Simulation summary

Crystal & Symmetry & Case & Functional & Remark & Maximum zone-center phonon frequency (no LO-TO splitting) [cm⁻¹] & lab value \\
\hline
InAl2PAs2 & Immm & on the lattice of GaAl2PAs2 & PET-OMat-S (machine-learned potential) & without LO-TO splitting & 305 & - \\
tetragonal CoLuSi & P4/nmm & - & HSE06 & without LO-TO splitting & 378 & - \\
tetragonal BiTl$_2$OF$_5$ & I4mm & - & PBEsol & without LO-TO splitting & 652 & - \\
tetragonal SnScTe & P4/nmm & +1% biaxial strain in the (001) plane, other dimensions held & HSE06 & without LO-TO splitting & 197 & - \\
orthorhombic ZnRhY & Cmcm & - & PET-OMAD-S (machine-learned potential) & without LO-TO splitting & 214 & - \\
Sc2AsO2 & I4/mmm & - & SevenNet-l3i5 (machine-learned potential) & without LO-TO splitting & 537 & - \\
tetragonal CdNa$_2$I$_4$ & I$\bar{4}$2m & - & PET-OMat-S (machine-learned potential) & without LO-TO splitting & 145 & - \\
Ti6InSn2 & P-62m & - & PBEsol & without LO-TO splitting & 297 & - \\
cubic Ni$_4$AgW & F$\bar{4}$3m & - & PBEsol & without LO-TO splitting & 433 & - \\
monoclinic ordered Ba$_{0.5}$Sr$_{0.5}$Au$_2$AgZn$_2$ & C2/m & - & r2SCAN & without LO-TO splitting & 175 & - \\
tetragonal NbYO$_4$ & I4$_1$/a & +1.5% uniaxial strain along [001], other dimensions held & r2SCAN & without LO-TO splitting & 800 & unstrained NbYO4 (M fergusonite (monoclinic), C2/c): highest zone-centre phonon 815 cm⁻¹ (powder, Raman-active modes only, Raman spectroscopy) \\
monoclinic VNbMgO$_2$F$_8$ & Cm & +2.4% uniaxial strain along [100] & rVV10 & without LO-TO splitting & 1064 & - \\